Computed values

formula	space group	functional	γ_surf [J/m2]
GaAlO3 (11-20) surface	R3c, rhombohedral	r2SCAN	1.95